1. PdScSn2 (I4/mmm): r2SCAN meta-GGA shortest Pd–Sn distance 2.74 Å, shortest Sc–Pd distance 2.99 Å, shortest Sc–Sn distance 3.10 Å